| formula | symmetry | functional | remark | total magnetic moment per atom [Bohr magnetons per atom] |
|---|---|---|---|---|
| Mo<sub>19</sub>FeSi<sub>40</sub> | C222, No. 21 | r2SCAN | - | 0.0 |
| V<sub>2</sub>O<sub>5</sub> (vanadium pentoxide) | Fdd2, No. 43 | r2SCAN | - | 0.0 |
| CaPm<sub>30</sub>PtN<sub>30</sub> | R-3, No. 148 | r2SCAN | 4f moments left out | 0.0 |
| BiCuSnO2S | P4/nmm | rev-vdW-DF2 | - | 0.0 |
| cubic gallium nitride | - | HSE06 | - | 0.0 |
| Ba3YBi3 | Cmce | r2SCAN+rVV10 | - | 0.0 |
| U<sub>4</sub>Zr<sub>5</sub>C<sub>9</sub> | I4/mmm, No. 139 | r2SCAN | the magnetic order is undecided | 0.1 |
| C40 tungsten disilicide | - | HSE06 | - | 0.0 |
| KTaTe2 | P63/mmc | r2SCAN+rVV10 | - | 0.0 |
| NaCa4Ag2Te6 | P-3m1 | r2SCAN | - | 0.0 |
| ThHf<sub>2</sub>O<sub>6</sub> | P2<sub>1</sub>/c, No. 14 | HSE06 | - | 0.0 |
| Sc<sub>6</sub>Nb<sub>12</sub>C<sub>17</sub> | P-31m, No. 162 | r2SCAN | the magnetic order is undecided | 0.0 |
| Pt<sub>4</sub>Te<sub>7</sub> | P3m1, No. 156 | r2SCAN+rVV10 | - | 0.0 |
| Mn<sub>4</sub>FeB<sub>5</sub> | Pnma, No. 62 | r2SCAN | - | 1.0 |
| TiVO<sub>3</sub> | R3c, No. 161 | r2SCAN+U | - | 0.0 |
| NiSn<sub>4</sub> | I4<sub>1</sub>/amd, No. 141 | r2SCAN | - | 0.0 |